Computed values

With r2SCAN+rVV10 + harmonic transition-state theory on rescaled r2SCAN geometries and vibrations, we obtain for F_{i} diffusion in hexagonal Zr (P63/mmc) (slowest diffusion direction, almost isotropic) (remark: not checked against measurements) a common logarithm of the diffusion constant in m² s⁻¹ at 100 °C of -25.0, a common logarithm of the diffusion constant in m² s⁻¹ at 400 °C of -16.7, a common logarithm of the diffusion constant in m² s⁻¹ at 800 °C of -12.8, a diffusion activation energy Q (from the slope of the Arrhenius plot at 400 °C) of 1.38 eV and a log10 D0 (D0 in m²/s, T = 400 °C) of -6.4. With r2SCAN+rVV10, we obtain for a C atom (in C7H12HfNO; bonded to 3 H and N; one of 2 alike) of the adsorbed product of the step O-Hf(C5H5)(NMe2)2* + H2O → O-Hf(C5H5)(NMe2)(OH)* + HNMe2 (earlier: HfCp(NMe2)3 binds at O-H and loses NMe2 as HNMe2) on hydroxylated (0001) slab of hexagonal La2O3 (OH coverage: 10.0 nm⁻²) (at a coverage of 0.83/nm²) (remark: one of several forms of this termination; the surface is metastable, as it has a lower form; the product may have lower forms) a minimum bond distance r_min(C–H) of 1.09 Å, a longest C-H bond distance of 1.10 Å, a carbon–nitrogen bond length of 1.45 Å and a height z (z = 0 at the top heavy atom of the adsorbate-free surface) of 2.0 Å. With r2SCAN, we obtain for an O atom (bonded to 2 Ga and 1 Zn; 2.69 Å from the defect) at an O vacancy (charge +2; the missing O was bonded to 1 In, 1 Ga and 1 Zn; nearest metals Ga at 2.4 Å, Zn at 2.6 Å, In at 2.6 Å, Ga at 2.8 Å and Ga at 2.9 Å) in amorphous In-Ga-Zn-O (In:Ga:Zn = 1:4:1) (remark: such values missed their lab check; a learned potential made the glass) a C_Q (e²qQ/h) of ¹⁷O of 5.32 MHz and a η (EFG) of 0.24. Calculations on Te incorporated on the O sublattice in bixbyite In2O3 (Ia-3) (charge +1, spin 1/2, about C1 symmetry, nucleus: In with 6 O at 2.16 to 2.21 Å, 5.2 Å from the atom with the most spin) with PBEsol on HSE06 geometries (remark: this charge is never the stable one; the isotropic part lacks core polarization) yield an isotropic hyperfine coupling constant a_iso for ¹¹⁵In of 102 MHz and a ¹¹⁵In anisotropic HF coupling A_aniso (A∥ = A_iso + 2A_aniso) of 1.53 MHz.